Computed values

Compound; Space group; Case; Functional; Remark; log₁₀ cv for 50% Cl trapping at 100 °C (cv in vacancies per host atom); log₁₀ cv for 50% Cl trapping at 400 °C (cv in vacancies per host atom); log₁₀ cv for 50% Cl trapping at 800 °C (cv in vacancies per host atom)
cobalt silicide (CoSi); P213; bound Cl–vacancy pair, with the vacancy on the Co site,; RPBE on rescaled r2SCAN geometries; "not checked against measurements; the small cell strains the interstitial, raising its energy"; -47.8; -26.9; -17.2
hafnium carbide (HfC); Fm-3m; bound Cl–vacancy pair, with the vacancy on the Hf site,; r2SCAN; "not checked against measurements; the lone vacancy reconstructs, with host C displaced off the lattice sites"; -85.6; -47.0; -29.1